hexagonal O₃Re in P6₃22, vanadium-for-rhenium substitution, +1.5% biaxial strain in the (0001) plane, 1/6 doping by PBEsol -> electronic density of states near the Fermi level (within about 0.4 eV) 0.264 states/eV per atom